{"compound": "cobalt copper germanide Co2CuGe3", "space_group": "P21", "method": "r²SCAN", "magnetic moment [μB/atom]": 0.01}